Calculated properties

1. Bi2SbAsSeTe5 (space group Pm), sheet, 1 layer: r2SCAN+rVV10 theoretical E_g 0.72 eV